Simulation summary

With r²SCAN, we obtain for tungsten carbide (WC) (P-6m2) (WC-type, [2-1-10] tension under a constant hydrostatic pressure of 8 GPa, other stress components relaxed, stress and strain relative to the hydrostatic state) a distance between the W-C neighbours that the load stretches most (at 27.5% tensile strain) of 2.376 Å and a distance between the W-C neighbours that the load stretches most (at 30% tensile strain) of 2.379 Å.